Calculated properties

With LAK on r²SCAN geometries, we obtain for a Ga atom (bonded to 4 O at 1.80 to 1.87 Å) in amorphous gallium-zinc oxide (5:1 Ga:Zn) (undefected host, quenched structure no. 6) (remark: such values missed their lab check; a learned potential made the glass) a quadrupole coupling C_Q of ⁷¹Ga of -15.7 MHz.
Calculations on a Ga atom (bonded to 4 O; 3.94 Å from the defect) at interstitial H (charge +1; as a hydroxyl; nearest metals Ga at 2.2 Å, Ga at 2.4 Å, Ga at 2.7 Å, Ga at 2.7 Å and Ga at 2.8 Å) in amorphous indium-gallium oxide (1:2 In:Ga) with HSE06 on r²SCAN geometries (remark: such values missed their lab check; a learned potential made the glass; includes a lasting rearrangement of the glass) yield a quadrupole coupling C_Q of ⁷¹Ga of 22.0 MHz.